Calculated properties

## Ti4GeC3 (space group P-43m)
MACE-MPA-0 (machine-learned potential) results
softest optical mode frequency at q = 0 (negative if unstable): 97.80 cm-1

## HfZrAs2P2 (space group Pm)
GGA-PBE results
a: 6.677 angstrom
b lattice parameter: 3.611 angstrom
unit-cell parameter c: 8.922 angstrom
crystal density: 7.434 g/cm³
average nearest-neighbour interatomic distance: 2.648 angstrom
conventional-cell β: 90.68 degrees

## Mg2CdZn3O6 (space group Cm)
HSE06@PBE results
calculated band gap E_g: 2.54 eV

## HgHfNSb (space group P3m1)
GGA-PBE results
atomic volume: 26.0 A^3/atom